DFT results

Formula	Space group	Method	Result
Mo₃Se₂S₄	P3m1	r2SCAN+rVV10 shifted to the HSE06 gap	calculated onset energy in excess of the band gap Eg 0.70 eV; direct absorption edge (α = 10 μm⁻¹) 2.13 eV; α_direct at λ = 589 nm 9.0 per μm; photovoltaic efficiency limit of a 0.5 μm film from direct optical transitions 14.5 %
Ce₄CuOS₆	P6₃mc	HSE06 hybrid DFT	calculated Eg (direct) 0.28 eV
MgNiRhGe	F-43m	r2SCAN meta-GGA	number of 4p electrons per germanium atom in filled states 3.3; normalized first moment of the occupied Ge 4p projected density of states about EF -4.60 eV
PdVTe₄ (palladium vanadium telluride)	Cm	r2SCAN+rVV10	mean Pd Bader volume 17.9 Å³; mean V Bader volume 11.2 Å³; mean Te Bader volume 31.2 Å³